DFT results

amorphous InGaZnO4, O atom (bonded to 1 In, 1 Ga and 2 Zn; 3.28 Å from the defect) at interstitial H (charge +1; as a hydroxyl; nearest metals Zn at 2.5 Å, Ga at 2.5 Å, In at 2.6 Å, In at 3.4 Å and In at 3.4 Å) by DFT-r2SCAN (remark: not checked against measurements; a learned potential made the glass; without the cell's charged background, about 0.2 eV higher per unit of positive charge; with the core hole its sign may differ) -> O 1s BE shift (initial state only) vs. mean O BE of the defect-free film 0.18 eV, ΔEB(O 1s, initial state) with respect to the same site in the defect-free cell 0.39 eV